Computed values

## CCHCHCHCCHCH2CO* + O* -> CCHCHCHCCCH2CO* + OH* on Rh (211)
optB88-vdW//rev-vdW-DF2 results
remark: not checked against measurements
reaction energy (each species adsorbed separately): -0.16 eV

## rearranged OH-bearing amorphous SiO2 slab with 2.8 F atoms per nm² in place of OH, 1.45 nm² cell
r2SCAN+rVV10 results
remark: one patch of a glass that a learned potential made
shift of the vacuum level from the unmodified surface (against the potential deep in the slab): 0.65 eV

## gaseous SiCl(NMe2)2⁺, singlet, cation of: chlorobis(dimethylamido)silicon
ωB97X-D3(BJ) results
zero-point energy: 4.661 eV

## Ru(dmbd)(CO) adsorbed on Ru/Si-terminated CsCl-type RuSi(110), dmbd: 2,3-dimethylbutadiene
rev-vdW-DF2 results
shortest bond from adsorbate Ru to surface Si: 2.44 Å
shortest bond from adsorbate Ru to surface Ru: 2.67 Å
shortest bond from adsorbate C to surface Ru: 2.06 Å
longest Ru-C bond length within the adsorbate: 2.21 Å
longest C-C bond length within the adsorbate: 1.50 Å
C-O bond length within the adsorbate: 1.19 Å

## surface reaction TiHF3_ads + H_ads → TiF3_ads + H2_ads on Al-terminated Al3Ti(110)
optB88-vdW//rev-vdW-DF2 results
remark: this method puts whole depositions too far uphill
reaction energy (each species adsorbed separately): 0.75 eV

## Si site occupied by Y in a stack of amorphous SiO2 between two Mo(110) contacts with an extra 1.8 O per nm², 3.9 Å from the electrode's outer plane at interface 1, in the amorphous SiO2, at a site bonded to 4 O, 8.9×10¹³ per cm²
DFT (r2SCAN) results
remark: one site in one model; the defect moves or rebonds away from this site; includes a wider rearrangement of the stack; only its sign was checked against measurements
shift of the electron barrier (positive if the effective work function rises): 0.45 eV

## gas-phase oxidative addition Ru(Me-amd)2(CO) + HCl → RuH(Me-amd)2Cl(CO), Me-amd: N,N'-dimethylacetamidinate
ωB97M-V//ωB97X-D3(BJ) results
Eckart tunneling factor at the highest transition state (100 °C): 1
Eckart tunneling factor at the highest transition state (200 °C): 1
Eckart tunneling factor at the highest transition state (300 °C): 1
Eckart tunneling factor at the highest transition state (400 °C): 1

## dissociative electron ionisation of an isolated CHBr2 molecule into CBr2⁺, atomic hydrogen and 2 outgoing electrons
r2SCAN-D4//ωB97X-D3(BJ) results
remark: not checked against measurements
thermochemical threshold energy at 0 K: 12.37 eV

## gas-phase dissociative electron attachment e⁻ + Mo(EtCp)(CO)(NO) → Mo(EtCp)(CO)⁻ + NO
PBE0-D3(BJ)//ωB97X-D3(BJ) results
remark: not checked against measurements; a ground state's spin is unsure
thermochemical threshold energy at 0 K: 2.58 eV

## amorphous indium gallium zinc oxide with an atomic ratio of In:Ga:Zn = 1:1:2, In atom (with a share of the trapped electrons; neighbours O at 2.13, 2.16, 2.22 and 2.28 Å; nearest metal In at 2.94 Å; 2.8 Å from the defect) at interstitial H (charge -1; as a hydroxyl; nearest metals Zn at 2.3 Å, In at 2.5 Å, In at 2.8 Å, Zn at 2.8 Å and Ga at 3.1 Å)
LAK ΔSCF on r2SCAN geometries results
remark: not checked against measurements; a learned potential made the glass; it may ionize in a larger cell; metals trap two of the electrons, and in HSE06 such forms are almost never as stable as charge +1; includes a lasting rearrangement of the glass; without the cell's charged background, about 0.2 eV higher per unit of positive charge
core-level In 3d binding-energy shift (relative to its element's mean in the defect-free film): -0.79 eV

## S substituting for Ni at the Σ5 (310)[001] symmetric tilt grain boundary in CsCl-type NiAl, one solute atom per 0.78 nm²
DFT-PBEsol results
remark: not checked against measurements
Rice-Wang change in the work of separation per solute atom (negative if embrittling) (solute at its most stable site on either fracture surface): -2.50 eV

## adsorbed Mo atom on C-covered Mo(110) (C coverage 7.1 nm⁻²), 1.12 nm² cell
r2SCAN+rVV10//rev-vdW-DF2 results
remark: the same calculation in rev-vdW-DF2 missed its lab check on clean surfaces; the surface itself rearranges; the layer rearranges into a lower form than its reference; the layer has a lower arrangement that the search missed; the search may have missed a lower arrangement of the layer; may include a further rebuilding of the surface
formation energy (against Mo(s)): -0.33 eV
change in adsorption energy from the clean surface (positive if weaker): -1.51 eV

## Pbcn Hf0.5Zr0.5O2 (101) slab in vacuum (3 cation layers), indexed on a 4.9 × 5.7 × 5.2 Å cell, Hf and Zr in alternate planes, bare
r2SCAN on r2SCAN+rVV10 geometries results
remark: not checked against measurements; the film left that phase as it relaxed, and what it became depends on the search
excess energy per surface area (mean of both faces, relative to the crystal): 1.305 J/m²
energy relative to the bulk monoclinic (P21/c) phase: 1218.0 meV per cation
magnitude of the difference between its faces' vacuum levels: 0.03 eV

## o-HfO2 (Pca2₁, polar), (101) film at +3% biaxial strain, single domain, axis 1 the long one and 3 along the polarization as counted from fluorite
DFT-PBEsol results
remark: not checked against measurements
piezoelectric constant e31: -3.82 C/m²
piezoelectric constant e32: -2.22 C/m²
piezoelectric constant e15: -0.57 C/m²
piezoelectric constant e24: 0.68 C/m²

## Si0.5Ge0.5(100)-(2×1), with one H on each dimer atom, etch step (*GeH)(*Si)2SiF + HF(g) + H2O(g) → (*Si)2SiF2 + *GeH2 + H2O(g) (HF breaking the Si-Ge dimer bond, with H2O as the proton's relay), at the Si that starts bonded to F at 1.62, Si at 2.35, Si at 2.36 and Ge at 2.46 Å, whose 2.46 Å bond breaks, 1.22 nm² cell
RPBE//r2SCAN+rVV10 results
remark: not checked against measurements; one random arrangement of the alloy
co-adsorption energy of both molecules before reaction (negative if bound): -0.34 eV
reaction energy (from the separated reactants to the separated products): -0.94 eV
reaction energy (from the separated reactants to the adsorbed products, before desorption): -0.89 eV
desorption energy of the gaseous product: -0.05 eV

## zinc blende SiC, P(C), charge +1, no free-carrier scattering
r2SCAN + T-matrix and Boltzmann transport results
remark: this method missed its lab check on dopants that give free carriers; the defect's scattering is probably a little low; may not be converged in the phonon mesh
threshold defect concentration (lowering the lattice thermal conductivity at 300 K by 10%): 1e+19 cm⁻³
threshold defect concentration (lowering the lattice thermal conductivity at 300 K by 50%): 3.1e+20 cm⁻³

## Hf0.5Zr0.5O2:Ce (6.25 cat%) in the monoclinic P21/c phase, clamped to the polar phase's (111) plane at +3% biaxial strain, in its own lowest orientation, one quasi-random Hf15Zr15Ce2O64 cell
DFT (r2SCAN) results
remark: not checked against measurements
mean static permittivity (at fixed strain): 21.5
static permittivity normal to the film (at fixed strain, with its long axis at about 55° to the film's normal, its twofold axis at about 55° to the film's normal and the normal within its obtuse angle): 21.7
mean optical permittivity: 4.96
lowest principal static permittivity (at fixed strain): 17.7
middle principal static permittivity (at fixed strain): 22.4
highest principal static permittivity (at fixed strain): 24.4

## α-As2Se3, N(i), with the pure elements as reservoirs
hybrid DFT (HSE06) results
remark: a lower state may be missing; not checked against measurements
formation energy with Fermi level in mid gap: 2.14 eV
most stable charge with Fermi level in mid gap: -1 e
formation energy with Fermi level at valence band top (charge -1): 3.17 eV

## amorphous indium gallium zinc oxide with an atomic ratio of In:Ga:Zn = 1:3:2, In atom (bonded to 5 O; 1.98 Å from the defect) at an O vacancy (charge +2; the missing O was bonded to 2 In and 2 Zn; nearest metals In at 2.0 Å, In at 2.2 Å, Zn at 2.7 Å, Zn at 3.2 Å and Zn at 3.7 Å)
HSE06 on r2SCAN geometries results
remark: such values missed their lab check, which had only other elements; a learned potential made the glass
quadrupole coupling C_Q of ¹¹⁵In: -167 MHz

## aqueous conversion of [ZrCl(OH)2(H2O)3]⁺ (distorted octahedral, singlet) to [ZrCl(OH)2(H2O)4]⁺ (capped octahedral, singlet), balanced by liquid water
ωB97M-V/SMD//B3LYP-D4 with no outer waters results
remark: not checked against measurements
standard Gibbs energy change at 25 °C: 21.4 kJ/mol

## wurtzite-structure AlN with an overall cation-site Sc fraction of 16.7% and the dopants filling adjacent cation layers along c in turn, stress-free, Al40Sc8N48 cell, uniform polarization reversal through the layered hexagonal structure
r2SCAN+rVV10 results
remark: not checked against measurements
switching barrier: 159.3 meV per formula unit
energy of the reversed state relative to the start, with the dopants left in place: -0.1 meV per formula unit

## Zn vacancy at the 180° domain wall on (21-30) in wurtzite ZnO, an IDB* with a kink every 2½ cells, whose step moves those kinks, charge -2, one defect per 89 Å² of wall
HSE06 on r2SCAN+rVV10 geometries results
remark: not checked against measurements; uncorrected for its images' field, which can attract the wall
barrier for the wall to step through the defect (easier direction): 0.177 eV
barrier for the wall to step through the defect (harder direction): 0.181 eV
highest overall climb for the wall to pass the defect (easier direction): 0.814 eV
highest overall climb for the wall to pass the defect (harder direction): 0.967 eV

## gaseous IrCl(NH2), name: amidochloroiridium
PBE0-D3(BJ)//ωB97X-D3(BJ) results
remark: not checked against measurements
anion vertical detachment energy: 2.34 eV

## SiH3* → SiH2* + H* step on the Ni-terminated δ-Ni2Si(100) slab (axes b < a < c)
rev-vdW-DF2 results
Si-H distance in the transition state (breaking bond): 2.37 Å
magnitude of the transition state's imaginary frequency (rigid slab): 535 cm-1
net Bader charge on the adsorbate in the transition state: 0.16 e
zero-point correction to the forward barrier: -0.07 eV

## gas-phase dissociation W(NtBu)2(NMe2)⁺ → W(NtBu)2 + NMe2⁺
ωB97M-V//ωB97X-D3(BJ) results
remark: not checked against measurements; spin-contaminated; a ground state's spin is unsure; the ion is taken intact, though it has a lower isomer
dissociation energy at 0 K: 6.10 eV

## CNC(CH3)NC(ads) → CNC(CH2)NC(ads) + H(ads) on the Ru(0001) surface
r2SCAN+rVV10//rev-vdW-DF2 results
remark: not checked against measurements
reaction energy (each species adsorbed separately): -0.16 eV

## clean (111) surface of iridium, C atom (bonded to 3 H and N; one of 6 alike) of intact adsorbed SiH(NMe2)3, coverage 0.98 per nm²
r2SCAN ΔSCF on r2SCAN+rVV10 geometries results
remark: its lab check passed, but had no case like this; at best metastable, as a reacted form is lower
core-level C 1s binding energy (from the Fermi level, calibrated to one measured line): 285.23 eV

## EI fragmentation W(CO)(N2) + e⁻ → [CO]⁺ + W(N2) + 2e⁻ (gas phase)
r2SCAN-D4//ωB97X-D3(BJ) results
remark: not checked against measurements; includes a large, rough spin-orbit shift; a ground state's spin is unsure
thermochemical threshold energy at 0 K: 15.93 eV

## Cl-substituted m-ZrO2(-111), initially bare, with 6.8 O per nm² removed and 2 Cl added for each, 1.33 nm² cell
r2SCAN+rVV10 results
remark: a rebuilt layer, which a real surface needn't reach
mean Bader charge (added Cl bonded to 2 Zr): -0.66 e
mean Cl-Zr bond length (added Cl bonded to 2 Zr): 2.593 Å

## dissociative electron ionisation of an isolated GeClBr2 molecule into GeClBr⁺, atomic bromine and 2 outgoing electrons
CCSD(T)//ωB97X-D3(BJ) results
remark: not checked against measurements
thermochemical threshold energy at 0 K: 11.26 eV

## gaseous Bi(OH)
r2SCAN-D4//PBE0-D3(BJ) results
energy of the broken-symmetry singlet relative to the triplet: 26.3 kJ/mol

## the reaction RuH(PF3)* → RuH* + PF3* on Al-terminated RuAl(100)
harmonic transition-state theory on optB88-vdW//rev-vdW-DF2 results
remark: the same calculation in rev-vdW-DF2 missed its lab check on barriers
log10 of the forward rate constant in s⁻¹ (200 °C): -4.3
log10 of the forward rate constant in s⁻¹ (300 °C): -1.2
log10 of the forward rate constant in s⁻¹ (400 °C): 1.0